Calculated properties

| crystal | symmetry | case | method | ionization potential [eV] |
|---|---|---|---|---|
| Ba2B2O5 (barium pyroborate) | P2_1/c, No. 14 | (100) surface, O-terminated, with Ba and O beneath, from the bulk band edges | HSE06 | 5.25 |
| BaNb2O3(PO4)2(01-114) surface | R-3c, No. 167 | O-terminated, with a half-occupied layer of O and O beneath, from the bulk band edges | HSE06 | 9.11 |
| NaCdSb(100) surface | Pnma, No. 62 | Na-terminated, with Cd beneath, from the bulk band edges | HSE06 | 2.98 |
| ZrPN3(110) surface | C2/c, No. 15 | N-terminated, with Zr beneath, from the bulk band edges | r²SCAN | 5.94 |
| double perovskite Mn2CrSbO6(001) surface | - | Mn2O2-terminated, with 2 O beneath, from the bulk band edges | r2SCAN+U | 5.14 |
| CaCuP2O7(001) surface | P2_1/c, No. 14 | terminated by a half-occupied layer of O, with P, O, O, a half-occupied layer of O and Cu beneath, from the bulk band edges | r²SCAN | 9.56 |
| angelellite (Fe4O3(AsO4)2) | - | (001) surface, O-terminated, with Fe beneath, from the bulk band edges | r2SCAN+U | 7.00 |
| (H3O)CdCl3(001) surface | Pnma, No. 62 | H-terminated, with O beneath, from the bulk band edges | r2SCAN+rVV10 | 6.78 |